crystal, space group, system, measured, functional, remark, result
MgO, -, "Mg-site Ge (GeMg), N_defect = 1e20 cm^-3, charge state +2, free-carrier scattering omitted", -, r2SCAN + T-matrix and Boltzmann transport, this method missed its lab check on dopants that give free carriers; the defect's scattering is probably a little low, lattice thermal conductivity κL at 200 K 62.5 W/(m K); lattice thermal conductivity κL at 400 K 32.2 W/(m K); lattice thermal conductivity κL at 600 K 21.2 W/(m K)
InAs, -, "In-site Li (LiIn), N_defect = 1e20 cm^-3, charge state -2, free-carrier scattering omitted", -, HSE06 (partly with r2SCAN force constants) + T-matrix and Boltzmann transport, the same calculation in r2SCAN missed its lab check on dopants that give free carriers; the defect's scattering is probably a little low; the change in the bonds probably reaches beyond the atoms calculated, lattice thermal conductivity κL at 200 K 18.9 W/(m K); lattice thermal conductivity κL at 400 K 11.1 W/(m K); lattice thermal conductivity κL at 600 K 7.81 W/(m K)
zinc-blende GaAs, F-43m, "C on As's site, charge -1, no free-carrier scattering, 1e20 defects/cm³", -, r2SCAN + T-matrix and Boltzmann transport, this method missed its lab check on dopants that give free carriers; the defect's scattering is probably a little low, lattice thermal conductivity κL at 200 K 44.4 W/(m K); lattice thermal conductivity κL at 400 K 23.2 W/(m K); lattice thermal conductivity κL at 600 K 15.6 W/(m K)
cubic BAs, F-43m, "Sb on B's site, charge +1, 1 unpaired electron, no free-carrier scattering, 1e20 defects/cm³", -, HSE06 (partly with r2SCAN force constants) + T-matrix and Boltzmann transport, "the same calculation in r2SCAN missed its lab check on dopants that give free carriers; leaves out scattering by the defect's spin or reorientation; from a small supercell, whose images affect the defect strongly", lattice thermal conductivity κL at 200 K 136 W/(m K); lattice thermal conductivity κL at 400 K 104 W/(m K); lattice thermal conductivity κL at 600 K 88.6 W/(m K)
m-ZrO2, -, "interstitial H atom (H_i), defects of charge +1 at 1×10²⁰ cm⁻³, no scattering by free electrons or holes, mean over crystal directions", -, HSE06 (partly with r2SCAN force constants) + T-matrix and Boltzmann transport, the same calculation in r2SCAN missed its lab check on dopants that give free carriers; the defect's scattering is probably a little low; the host's anharmonic force constants fit less well than usual, lattice thermal conductivity κL at 200 K 17.4 W/(m K); lattice thermal conductivity κL at 400 K 8.01 W/(m K); lattice thermal conductivity κL at 600 K 5.52 W/(m K)
AlSb, F-43m, "C on Sb's site, charge -1, no free-carrier scattering, 1e20 defects/cm³", -, r2SCAN + T-matrix and Boltzmann transport, this method missed its lab check on dopants that give free carriers; the defect's scattering is probably a little low, lattice thermal conductivity κL at 200 K 33.6 W/(m K); lattice thermal conductivity κL at 400 K 19.7 W/(m K); lattice thermal conductivity κL at 600 K 14.2 W/(m K)
AlN, -, "Al-site Ba (BaAl), defects of charge -1 at 1×10²⁰ cm⁻³, no scattering by free electrons or holes, mean over crystal directions", -, PBEsol (partly with r2SCAN force constants) + T-matrix and Boltzmann transport, "the same calculation in r2SCAN missed its lab check on dopants that give free carriers; the defect's scattering is probably a little low; from a small supercell, whose images affect the defect strongly", lattice thermal conductivity κL at 200 K 113 W/(m K); lattice thermal conductivity κL at 400 K 77.6 W/(m K); lattice thermal conductivity κL at 600 K 59.3 W/(m K)
cubic BP, -, "P-site Cl (ClP), N_defect = 1e20 cm^-3, charge state +2, free-carrier scattering omitted", -, r2SCAN + T-matrix and Boltzmann transport, this method missed its lab check on dopants that give free carriers, lattice thermal conductivity κL at 200 K 266 W/(m K); lattice thermal conductivity κL at 400 K 131 W/(m K); lattice thermal conductivity κL at 600 K 93.9 W/(m K)
α-Al2O3, R-3c, "Al-site Si (SiAl), defects of charge +1 at 1×10²⁰ cm⁻³, no scattering by free electrons or holes, mean over crystal directions", -, PBEsol (partly with r2SCAN force constants) + T-matrix and Boltzmann transport, the same calculation in r2SCAN missed its lab check on dopants that give free carriers; the defect's scattering is probably a little low, lattice thermal conductivity κL at 200 K 66.9 W/(m K); lattice thermal conductivity κL at 400 K 24.4 W/(m K); lattice thermal conductivity κL at 600 K 15.6 W/(m K)
zinc-blende GeSi, F-43m, "Cu on Ge's site, ordered model, charge -1, no free-carrier scattering, 1e20 defects/cm³", -, HSE06 (partly with r2SCAN force constants) + T-matrix and Boltzmann transport, "the same calculation in r2SCAN missed its lab check on dopants that give free carriers; rough, as its electronic state depends on the k-points; the real, disordered material conducts heat much less well; the force constants are rough", lattice thermal conductivity κL at 200 K 38.7 W/(m K); lattice thermal conductivity κL at 400 K 25.8 W/(m K); lattice thermal conductivity κL at 600 K 20.6 W/(m K)
ZnInGaO4, R3m, "P on Zn's site, ordered model, charge +3, no free-carrier scattering, 1e20 defects/cm³, averaged over directions", -, HSE06 (partly with r2SCAN force constants) + T-matrix and Boltzmann transport, "the same calculation in r2SCAN missed its lab check on dopants that give free carriers; the defect's scattering is probably a little low; the real, disordered material conducts heat much less well", lattice thermal conductivity κL at 200 K 25.4 W/(m K); lattice thermal conductivity κL at 400 K 12.8 W/(m K); lattice thermal conductivity κL at 600 K 8.79 W/(m K)
beta-Ga2O3, C2/m, "interstitial Fe, charge +1, 3 unpaired electrons, no free-carrier scattering, 1e20 defects/cm³, averaged over directions", -, r2SCAN + T-matrix and Boltzmann transport, "this method missed its lab check on dopants that give free carriers; the defect's scattering is probably a little low; leaves out scattering by the defect's spin or reorientation; rough, as an atom is too loosely held to be harmonic", lattice thermal conductivity κL at 200 K 20.6 W/(m K); lattice thermal conductivity κL at 400 K 10.8 W/(m K); lattice thermal conductivity κL at 600 K 7.44 W/(m K)
β-Si3N4, P63/m, "N-site S (SN), N 2c site on the threefold axis, +1 charge state, free-carrier scattering neglected, defect concentration 1 × 10²⁰ cm⁻³, directionally averaged", -, r2SCAN + T-matrix and Boltzmann transport, this method missed its lab check on dopants that give free carriers; the defect's scattering is probably a little low; this method makes the pure crystal's conductivity far too high, lattice thermal conductivity κL at 200 K 193 W/(m K); lattice thermal conductivity κL at 400 K 92.1 W/(m K); lattice thermal conductivity κL at 600 K 61.4 W/(m K)
4H-SiC, P63mc, "Si-site As (AsSi), 4H phase, silicon k position, q = +1, 1×10²⁶ defects/m³, orientation-averaged, no scattering by free electrons or holes", -, r2SCAN + T-matrix and Boltzmann transport, this method missed its lab check on dopants that give free carriers; the defect's scattering is probably a little low, lattice thermal conductivity κL at 200 K 398 W/(m K); lattice thermal conductivity κL at 400 K 163 W/(m K); lattice thermal conductivity κL at 600 K 108 W/(m K)
C, Fd-3m, "O substitutional (OC), N_defect = 1e20 cm^-3, charge state +2, free-carrier scattering omitted", -, r2SCAN + T-matrix and Boltzmann transport, this method missed its lab check on dopants that give free carriers, lattice thermal conductivity κL at 200 K 1350 W/(m K); lattice thermal conductivity κL at 400 K 640 W/(m K); lattice thermal conductivity κL at 600 K 527 W/(m K)
GaN, -, "interstitial Mg atom (Mg_i), defects of charge +2 at 1×10²⁰ cm⁻³, no scattering by free electrons or holes, mean over crystal directions", -, r2SCAN + T-matrix and Boltzmann transport, this method missed its lab check on dopants that give free carriers; the defect's scattering is probably a little low, lattice thermal conductivity κL at 200 K 194 W/(m K); lattice thermal conductivity κL at 400 K 91.2 W/(m K); lattice thermal conductivity κL at 600 K 63.1 W/(m K)
InP, -, "P-site Sb (SbP), uncharged defects, concentration 1×10^20 cm^-3", -, PBEsol (partly with r2SCAN force constants) + T-matrix and Boltzmann transport, the same calculation in r2SCAN missed its lab check, lattice thermal conductivity κL at 200 K 33.8 W/(m K); lattice thermal conductivity κL at 400 K 17.9 W/(m K); lattice thermal conductivity κL at 600 K 11.8 W/(m K)
Ge, -, "interstitial B atom (B_i), N_defect = 1e20 cm^-3, charge state +1, free-carrier scattering omitted", -, r2SCAN + T-matrix and Boltzmann transport, this method missed its lab check on dopants that give free carriers, lattice thermal conductivity κL at 200 K 61.9 W/(m K); lattice thermal conductivity κL at 400 K 31.7 W/(m K); lattice thermal conductivity κL at 600 K 21.7 W/(m K)
GaP, -, "P-site B (BP), N_defect = 1e20 cm^-3, charge state -2, free-carrier scattering omitted", -, r2SCAN + T-matrix and Boltzmann transport, this method missed its lab check on dopants that give free carriers; the defect's scattering is probably a little low, lattice thermal conductivity κL at 200 K 127 W/(m K); lattice thermal conductivity κL at 400 K 60.0 W/(m K); lattice thermal conductivity κL at 600 K 37.9 W/(m K)
AlAs, -, "As-site N (NAs), uncharged defects, concentration 1×10^20 cm^-3", -, r2SCAN + T-matrix and Boltzmann transport, this method missed its lab check, lattice thermal conductivity κL at 200 K 67.2 W/(m K); lattice thermal conductivity κL at 400 K 37.6 W/(m K); lattice thermal conductivity κL at 600 K 26.4 W/(m K)
Si, -, "Fe substitutional (FeSi), charge state -1, 1 unpaired electron, free-carrier scattering neglected, defect concentration 1 × 10²⁰ cm⁻³", -, HSE06 (partly with r2SCAN force constants) + T-matrix and Boltzmann transport, "the same calculation in r2SCAN missed its lab check on dopants that give free carriers; leaves out scattering by the defect's spin or reorientation; rough, as its electronic state depends on the k-points", lattice thermal conductivity κL at 200 K 57.3 W/(m K); lattice thermal conductivity κL at 400 K 39.0 W/(m K); lattice thermal conductivity κL at 600 K 30.1 W/(m K)
zinc-blende BN, -, "B-site W (WB), defect density 1e20 cm-3, +1 charge state, 2 unpaired spins, electron-phonon scattering not included", -, HSE06 (partly with r2SCAN force constants) + T-matrix and Boltzmann transport, "the same calculation in r2SCAN missed its lab check on dopants that give free carriers; the defect's scattering is probably a little low; leaves out scattering by the defect's spin or reorientation; from a small supercell, whose images affect the defect strongly", lattice thermal conductivity κL at 200 K 310 W/(m K); lattice thermal conductivity κL at 400 K 292 W/(m K); lattice thermal conductivity κL at 600 K 261 W/(m K)
cubic In2O3, -, "In-site Sn (SnIn), S6 site of the In sublattice, net charge +1, 1x10^20 defects per cm^3, ignoring scattering by free electrons and holes", -, HSE06 (partly with r2SCAN force constants) + T-matrix and Boltzmann transport, the same calculation in r2SCAN missed its lab check on dopants that give free carriers; the defect's scattering is probably a little low, lattice thermal conductivity κL at 200 K 21.6 W/(m K); lattice thermal conductivity κL at 400 K 9.15 W/(m K); lattice thermal conductivity κL at 600 K 6.13 W/(m K)
CdTe, -, -, "thermal conductivity = 5.85 W/(m K) (sphalerite, 300 K)", HSE06 (partly with r2SCAN force constants) + Boltzmann transport (3- and 4-phonon and isotope scattering), "well above measurements, though those samples conduct poorly", lattice thermal conductivity κL at 200 K 10.9 W/(m K); lattice thermal conductivity κL at 300 K 6.62 W/(m K); lattice thermal conductivity κL at 400 K 4.63 W/(m K); lattice thermal conductivity κL at 600 K 2.75 W/(m K)